DFT results

With PBEsol, we obtain for CaIn₄N₄Zn₃ [I4mm, tetragonal] a cell volume per atom of 16 A^3/atom.
Calculations on Pd8Cd3Ga [P1] with PET-OMat-S (machine-learned potential) yield a polycrystalline shear wave velocity of 1.724 km/s and an elastic Debye temperature θD of 228.1 K.
With HSE06, we obtain for the Pt_{Ir} defect in rutile iridium(IV) oxide (site fraction 1/8) a density of states within about 0.4 eV of the Fermi energy of 0.346 states/eV per atom.
With SOGGA, we obtain for Sc4Co6InGa [P-3m1] an enthalpy of mixing ΔH_mix from the P63/mmc end members Sc₂Co₃Ga and Sc₂Co₃In of 7.550 meV atom⁻¹.
Calculations on a neutral Ag-on-Ir antisite in MgIrAgIn [F-43m] (32-atom cell, from the pure elements) with PBEsol (remark: doubtful) yield a ΔEf of 0.1 eV.
Calculations on NiPd₂Te₆ [P3̄1m, trigonal] with HSE06 (remark: doubtful: it includes the strain energy of another functional's geometry) yield a formation enthalpy of -0.4 eV per atom.
With r2SCAN, we obtain for the Be_{Zn} defect (site 1 of 2) in black zinc diphosphide (site fraction 1/8) a lattice constant a of 8.735 angstrom, a lattice constant b of 7.211 angstrom, a lattice parameter c of 7.490 angstrom, an average bond length at the dopant site (4 nearest neighbors) of 2.223 angstrom and a relative change in volume per atom of -2.205 %.
With PBEsol, we obtain for a (010) slab of CdRb₂S₄Zn₂ [C2/m, monoclinic] (7.7 Å thick film) a valence band maximum below the vacuum level of 4.8 eV.
With r2SCAN+D3(BJ), we obtain for the Hᵢ⁰ defect in MoNbS₂Se₂ [Pmm2, orthorhombic] (24-atom host supercell) a largest atomic shift in the host crystal of 0.055 angstrom.
Calculations on AgLuTe₂ [P4̄2₁m, tetragonal] with HSE06 yield a formation enthalpy of -1.1 eV per atom.
With r2SCAN+D3(BJ), we obtain for Ti substituting for Sc (4-fold site) in Sc2I3 [C2/m] (25% Ti) (remark: doubtful) a calculated ε(lowest unoccupied) − ε(highest occupied) of 0.162 eV.
With HSE06, we obtain for CsRhSSe [R3m, rhombohedral] a calculated density of 6.074 g cm⁻³, an average nearest-neighbour interatomic distance of 2.679 angstrom, a mean separation ⟨d⟩ between selenium and its 3 closest neighbors of 2.503 angstrom and a mean separation ⟨d⟩ between sulfur and its 3 closest neighbors of 2.452 angstrom.
Calculations on Ag₆Mn₆Na₆STe₁₁ [P31m, trigonal] with HLE17 (remark: not the ground state) yield a largest single-site spin moment (m_max) of 4.501 μB.
Calculations on a (112̄0) slab of Cu₃Ni₂Pt [P3m1, trigonal] (7.8 Å thick film) with HSE06 yield a magnetization M of 0.4 μB per atom.
With r2SCAN, we obtain for Cl substituting for S (site 1 of 2) in 4Hb-TaS2 [P63/mmc] (1 in 24) a density of states within about 0.4 eV of the Fermi energy of 0.534 states/eV per atom.
With r2SCAN+rVV10, we obtain for Mo substituting for Zr in Ba2ScZrO6 [Fm-3m] (1 in 4) a spin polarization ratio near the Fermi energy of -28.19 %, a total spin magnetic moment of the cell of 1.825 μB and a largest single-site spin moment (m_max) of 0.147 μB.
Calculations on a (112̄0) slab of ordered InTe₀.₄Se₀.₄S₀.₂ [R3m, rhombohedral] (4.2 Å thick film) with PBEsol yield a surface formation energy of 0.2 J/m².
Calculations on a neutral Au-on-Sc antisite (site 2 of 2) in ScAuSi [P-6m2] (24-atom cell) with r2SCAN yield an avg. 1NN radial relaxation around the defect (+ outward, − inward) of -0.021 angstrom and a largest atomic shift in the host crystal of 0.102 angstrom.
With PBEsol, we obtain for CoCu₄Ni₃ [R3m, rhombohedral] (remark: without LO-TO splitting) a highest phonon wavenumber at q = 0 (without LO–TO splitting) of 294 cm⁻¹.
With LDA, we obtain for a (100) surface slab of GeMn₂SiY (thickness ≈ 8 Å) a vacuum work function of 4.4 eV.
With SCAN+rVV10, we obtain for a neutral K interstitial in KCr5S8 [C2/m] (28-atom cell) (remark: not the ground state; doubtful: the moment doesn't fit the electron count, so bands are partly filled on this k-mesh) a total spin magnetic moment of the cell of 29.39 μB and a largest single-site spin moment (m_max) of 2.957 μB.
With HISS, we obtain for ClHNiO [P6₃mc, hexagonal] a largest single-site spin moment (m_max) of 1.757 μB.
Calculations on a (010) slab of AsGa₃P₂ [Cc, monoclinic] (11.7 Å thick film) with PBEsol yield a calculated minimum vertical band gap of 1.522 eV.
Calculations on the (101) surface of PtPd2Al [I4/mcm] (4.4 Å film) with HSE06 yield a vacuum work function of 5.1 eV.